* adsorbate-free anatase TiO<sub>2</sub>(101), ordered monolayer of the amine C6H7N (R-NH2 → RNH2*, R = phenyl), 3.45 molecules/nm², 2 per cell: r²SCAN+rVV10 on rev-vdW-DF2 geometries (remark: this kind of calculation missed its lab check; such changes were mostly too negative) vacuum level shift ΔE<sub>vac</sub> on coating, excluding band bending -1.78 eV
* clean Cu(100), ordered monolayer of the alkyne C10H18 (R-C≡CH → RCC* + ½ H2, R = octyl), 4.51 molecules/nm², 2 per cell: r²SCAN+rVV10 on rev-vdW-DF2 geometries (remark: this kind of calculation missed its lab check; such changes were mostly too negative) work function shift relative to the uncoated surface -1.80 eV